Calculated properties

Crystal  Space group  System  Method  Remark  Result
ordered Hf0.5Ti0.5IrZnGa  P-4m2  -  DFT-PBEsol  -  frequency of the lowest Γ-point optical mode (negative values denote imaginary frequencies) 70.21 cm-1
LaTi2Zn  P4mm  -  DFT-HSE06  -  frequency of the lowest Γ-point optical mode (negative values denote imaginary frequencies) 97.16 cm-1
Ir2ZnAl  P4/mmm  -  PET-OMat-S (machine-learned potential)  -  frequency of the lowest Γ-point optical mode (negative values denote imaginary frequencies) 103.2 cm-1
MgPb2SnTe4  P2/m  -  DFT-r2SCAN  -  frequency of the lowest Γ-point optical mode (negative values denote imaginary frequencies) 29.89 cm-1
ordered ZnSn0.5Si0.5As2  I-42m  at 1 GPa  DFT-HSE06  -  frequency of the lowest Γ-point optical mode (negative values denote imaginary frequencies) 70.30 cm-1
Ca2CdSO6  R-3  -  DFT-r2SCAN  -  frequency of the lowest Γ-point optical mode (negative values denote imaginary frequencies) 133.7 cm-1; mean high-frequency relative permittivity 3.924; long-wavelength index of refraction (isotropic average) 1.981; Δn (ne − no) -0.043
Mg5ZnS2Se2Te2  P1  -  DFT-HSE06  -  frequency of the lowest Γ-point optical mode (negative values denote imaginary frequencies) 52.64 cm-1
zircon-type HfSiO4  -  uniaxial strain ∥ [001]: +1%  DFT-HSE06  -  frequency of the lowest Γ-point optical mode (negative values denote imaginary frequencies) 148.9 cm-1
RbCd4P2As  R-3m  +1% (0001) biaxial strain  DFT-r2SCAN  -  frequency of the lowest Γ-point optical mode (negative values denote imaginary frequencies) 36.14 cm-1
Al6PAs5  C222  +0.75% (001) biaxial strain  DFT-r2SCAN  -  frequency of the lowest Γ-point optical mode (negative values denote imaginary frequencies) 100.8 cm-1; average lattice thermal conductivity at 300 K 54.26 W m⁻¹ K⁻¹; mean phonon thermal conductivity κph at 300 K, excluding phonon-isotope scattering 54.26 W m⁻¹ K⁻¹
BaSnF6  R-3m  -  DFT-PBEsol  -  frequency of the lowest Γ-point optical mode (negative values denote imaginary frequencies) -50.42 cm-1
AgSbO2  Pnma  -  DFT-r2SCAN  -  frequency of the lowest Γ-point optical mode (negative values denote imaginary frequencies) 27.79 cm-1; mean high-frequency relative permittivity 5.454; long-wavelength index of refraction (isotropic average) 2.335
wurtzite-kesterite Ag2ZnSiS4  -  uniaxial strain ∥ [001]: -2%  DFT-HSE06  -  frequency of the lowest Γ-point optical mode (negative values denote imaginary frequencies) 37.70 cm-1
CaY2Ru  P4/mmm  -  PET-OMat-S (machine-learned potential)  -  frequency of the lowest Γ-point optical mode (negative values denote imaginary frequencies) 72.09 cm-1
Y2Ir2In  Immm  -3% (100) biaxial strain  DFT-HSE06  -  frequency of the lowest Γ-point optical mode (negative values denote imaginary frequencies) 70.73 cm-1
In2Al4P3Sb3  P3m1  -  PET-OMAD-S (machine-learned potential)  -  frequency of the lowest Γ-point optical mode (negative values denote imaginary frequencies) 30.86 cm-1
wurtzite GaAs  P6_3mc  (11-20)-plane biaxial strain: +3%, cell clamped out of plane  GFN1-xTB (tight binding)  -  frequency of the lowest Γ-point optical mode (negative values denote imaginary frequencies) 51.72 cm-1
Ba2SH2  P-3m1  at 4.5 GPa  DFT-PBEsol  -  frequency of the lowest Γ-point optical mode (negative values denote imaginary frequencies) 80.57 cm-1; mean high-frequency relative permittivity 4.703; long-wavelength index of refraction (isotropic average) 2.169; Δn (ne − no) 0.015
MgInAlTe4  I-4  uniaxial strain ∥ [100]: -2%  DFT-PBEsol  -  frequency of the lowest Γ-point optical mode (negative values denote imaginary frequencies) 50.35 cm-1; mean high-frequency relative permittivity 8.682; long-wavelength index of refraction (isotropic average) 2.947
BaB2SiO6  R-3  -  PET-MAD-S 1.6 (machine-learned potential)  -  frequency of the lowest Γ-point optical mode (negative values denote imaginary frequencies) 113.3 cm-1; average lattice thermal conductivity at 300 K 5.355 W m⁻¹ K⁻¹; in-plane (⊥ c) lattice thermal conductivity at 300 K 6.860 W m⁻¹ K⁻¹; c-axis phonon thermal conductivity κph at T = 300 K 2.345 W m⁻¹ K⁻¹; mean phonon thermal conductivity κph at 300 K, excluding phonon-isotope scattering 5.412 W m⁻¹ K⁻¹
K2MgSiS4  I-42m  -  DFT-r2SCAN  -  frequency of the lowest Γ-point optical mode (negative values denote imaginary frequencies) 85.75 cm-1; mean high-frequency relative permittivity 3.797; long-wavelength index of refraction (isotropic average) 1.949; Δn (ne − no) 0.096
wurtzite InAs  P63mc  -0.8% uniaxial strain along [0001]  DFT-r2SCAN  -  frequency of the lowest Γ-point optical mode (negative values denote imaginary frequencies) 41.23 cm-1
Sr2YFeO6  Fm-3m  -  MACE-MPA-0 (machine-learned potential)  not the ground state  frequency of the lowest Γ-point optical mode (negative values denote imaginary frequencies) -138.9 cm-1
TaRuGe  P-6m2  -  DFT-HSE06  -  frequency of the lowest Γ-point optical mode (negative values denote imaginary frequencies) 120.0 cm-1